DFT results

amorphous InGaZnO4 (cooled at 270 K/ps), O atom (bonded to 1 In and 2 Ga; 3.68 Å from the defect) at an O vacancy with one H 2.1 Å away (charge -1; as H on metal; the missing O was bonded to 1 Ga and 3 Zn; the metals nearest to the vacant site are Ga at 1.7 Å, Zn at 1.8 Å, Zn at 2.0 Å, Zn at 2.6 Å and Zn at 2.7 Å) | r²SCAN (remark: not checked against measurements; a learned potential made the glass; it may ionize in a larger cell; metals trap two of the electrons, and in HSE06 such forms are almost never as stable as charge +1; includes a lasting rearrangement of the glass; without the cell's charged background, about 0.2 eV higher per unit of positive charge; with the core hole its sign may differ) | initial-state contribution to the O 1s binding energy shift from the average over O atoms in the defect-free film -0.38 eV | initial-state ΔBE(O 1s) vs. the same atom without the defect -0.01 eV
amorphous 3:2:1 indium-gallium-zinc oxide, O atom (bonded to 3 In and 1 Zn; 3.49 Å from the defect) at an O vacancy holding two H (charge 0; as two H on metals; the missing O was bonded to 3 In and 1 Ga; nearest metals In at 2.1 Å, Ga at 2.2 Å, In at 2.4 Å, In at 2.4 Å and Ga at 3.7 Å) | r²SCAN (remark: not checked against measurements; a learned potential made the glass; with the core hole its sign may differ) | initial-state contribution to the O 1s binding energy shift from the average over O atoms in the defect-free film -0.44 eV | initial-state ΔBE(O 1s) vs. the same atom without the defect 0.02 eV
amorphous 3:1:1 indium-gallium-zinc oxide, O atom (bonded to 1 In and 2 Ga; 3.96 Å from the defect) at an O vacancy (charge 0; the missing O was bonded to 2 In and 1 Ga; nearest metals In at 1.6 Å, Ga at 1.7 Å, In at 2.2 Å, In at 3.1 Å and Zn at 3.5 Å) | r²SCAN (remark: not checked against measurements; a learned potential made the glass; with the core hole its sign may differ) | initial-state contribution to the O 1s binding energy shift from the average over O atoms in the defect-free film 0.76 eV | initial-state ΔBE(O 1s) vs. the same atom without the defect -0.01 eV
amorphous 10:1:1 indium-gallium-zinc oxide, O atom (bonded to 4 In; 3.53 Å from the defect) at interstitial H (charge +1; as a hydroxyl; nearest metals Zn at 2.5 Å, In at 2.8 Å, In at 2.9 Å, In at 2.9 Å and In at 3.0 Å) | r²SCAN (remark: not checked against measurements; a learned potential made the glass; without the cell's charged background, about 0.2 eV higher per unit of positive charge; with the core hole its sign may differ) | initial-state contribution to the O 1s binding energy shift from the average over O atoms in the defect-free film 0.14 eV | initial-state ΔBE(O 1s) vs. the same atom without the defect 0.19 eV
amorphous 5:1:3 indium-gallium-zinc oxide, O atom (of a hydroxyl; neighbours In at 2.11 Å (which has 6 O), Zn at 2.13 Å (5 O); H at 1.008 Å; 1.01 Å from the defect) at interstitial H (charge +1; as a hydroxyl; nearest metals In at 2.5 Å, In at 2.6 Å, Zn at 2.6 Å, In at 2.7 Å and Zn at 2.7 Å) | r²SCAN (remark: not checked against measurements; a learned potential made the glass; without the cell's charged background, about 0.2 eV higher per unit of positive charge; with the core hole its sign may differ) | initial-state contribution to the O 1s binding energy shift from the average over O atoms in the defect-free film 0.67 eV | initial-state ΔBE(O 1s) vs. the same atom without the defect 0.76 eV
amorphous 2:3:1 indium-gallium-zinc oxide, O atom (bonded to 1 Ga and 3 Zn; 3.33 Å from the defect) at an O vacancy with one H 2.5 Å away (charge -1; as H on metal; the missing O was bonded to 2 Ga and 1 Zn; the metals nearest to the vacant site are Ga at 1.4 Å, Zn at 1.6 Å, Ga at 2.9 Å, Ga at 3.4 Å and Zn at 3.4 Å) | r²SCAN (remark: not checked against measurements; a learned potential made the glass; metals trap two of the electrons, and in HSE06 such forms are almost never as stable as charge +1; without the cell's charged background, about 0.2 eV higher per unit of positive charge; with the core hole its sign may differ) | initial-state contribution to the O 1s binding energy shift from the average over O atoms in the defect-free film 0.24 eV | initial-state ΔBE(O 1s) vs. the same atom without the defect -0.37 eV
amorphous oxide of In and Zn in the atomic ratio 5:1, O atom (bonded to 3 In; 3.42 Å from the defect) at interstitial H (charge +1; as a hydroxyl; nearest metals In at 2.6 Å, In at 2.7 Å, In at 2.8 Å, In at 2.9 Å and In at 3.1 Å) | r²SCAN (remark: not checked against measurements; a learned potential made the glass; without the cell's charged background, about 0.2 eV higher per unit of positive charge; with the core hole its sign may differ) | initial-state contribution to the O 1s binding energy shift from the average over O atoms in the defect-free film 0.07 eV | initial-state ΔBE(O 1s) vs. the same atom without the defect 0.20 eV
amorphous oxide of Ga and Zn in the atomic ratio 5:1, O atom (bonded to 3 Ga; to 2 Ga without the defect; 3.96 Å from the defect) at interstitial H (charge -1; as a hydroxyl; nearest metals Ga at 2.2 Å, Zn at 2.5 Å, Ga at 2.5 Å, Ga at 2.7 Å and Ga at 3.1 Å) | r²SCAN (remark: not checked against measurements; a learned potential made the glass; metals trap two of the electrons; includes a lasting rearrangement of the glass; without the cell's charged background, about 0.2 eV higher per unit of positive charge; with the core hole its sign may differ) | initial-state contribution to the O 1s binding energy shift from the average over O atoms in the defect-free film -0.70 eV | initial-state ΔBE(O 1s) vs. the same atom without the defect 0.80 eV
amorphous In2O3, O atom (bonded to 4 In; 3.28 Å from the defect) at an O vacancy (charge 0; the missing O was bonded to 3 In; nearest metals In at 1.8 Å, In at 2.0 Å, In at 2.6 Å, In at 3.5 Å and In at 3.8 Å) | r²SCAN (remark: not checked against measurements; a learned potential made the glass; the structure isn't a minimum in HSE06; with the core hole its sign may differ) | initial-state contribution to the O 1s binding energy shift from the average over O atoms in the defect-free film -0.42 eV | initial-state ΔBE(O 1s) vs. the same atom without the defect 0.02 eV
amorphous oxide of Ga and Zn in the atomic ratio 1:2, O atom (of a hydroxyl; neighbours Ga at 1.94 Å (which has 5 O), Ga at 2.03 Å (6 O), Zn at 2.10 Å (4 O); H at 0.973 Å; 0.97 Å from the defect) at interstitial H (charge +1; as a hydroxyl; nearest metals Ga at 2.5 Å, Zn at 2.6 Å, Zn at 2.7 Å, Ga at 2.8 Å and Zn at 3.0 Å) | r²SCAN (remark: not checked against measurements; a learned potential made the glass; includes a lasting rearrangement of the glass; without the cell's charged background, about 0.2 eV higher per unit of positive charge; with the core hole its sign may differ) | initial-state contribution to the O 1s binding energy shift from the average over O atoms in the defect-free film 1.02 eV | initial-state ΔBE(O 1s) vs. the same atom without the defect 1.19 eV
amorphous 5:1:6 indium-gallium-zinc oxide, O atom (bonded to 1 In and 3 Zn; 3.98 Å from the defect) at an O vacancy holding two H (charge +2; as one H on metal and a hydroxyl; the missing O was bonded to 1 In and 2 Zn; nearest metals Zn at 1.9 Å, Zn at 2.0 Å, In at 2.2 Å, Zn at 2.7 Å and Zn at 3.1 Å) | r²SCAN (remark: not checked against measurements; a learned potential made the glass; without the cell's charged background, about 0.2 eV higher per unit of positive charge; with the core hole its sign may differ) | initial-state contribution to the O 1s binding energy shift from the average over O atoms in the defect-free film -0.28 eV | initial-state ΔBE(O 1s) vs. the same atom without the defect -0.04 eV
amorphous In-Ga oxide (In:Ga = 2:1), O atom (bonded to 3 In and 1 Ga; 3.56 Å from the defect) at an O vacancy (charge 0; the missing O was bonded to 4 In; nearest metals In at 1.8 Å, In at 2.1 Å, In at 2.3 Å, In at 2.7 Å and Ga at 3.7 Å) | r²SCAN (remark: not checked against measurements; a learned potential made the glass; with the core hole its sign may differ) | initial-state contribution to the O 1s binding energy shift from the average over O atoms in the defect-free film -0.11 eV | initial-state ΔBE(O 1s) vs. the same atom without the defect -0.22 eV